DFT results

- NiBeSi [P-3m1]: DFT-PBEsol volume 10.2 Å³ per atom
- TlAsS₂ [P1, triclinic], without spin polarization: r²SCAN+rVV10 density 5.49 g/cm³, cohesive energy 3.18 eV/atom [measured: TlAsS2 (lorandite, P21/c): density 5.529 g/cm³]
- NiFeO₅As [Pnma, orthorhombic]: r²SCAN+U net moment 0.00 μB per atom
- Cd₂SiTe₄ [P4̄2m, tetragonal]: HSEsol theoretical band gap 1.74 eV